First-principles data

LaVO4 (P21/c) by the RPA on two polymorphs (on r2SCAN's orbitals) -> RPA total-energy difference with respect to the other phase (positive if this one is higher) -5 meV atom⁻¹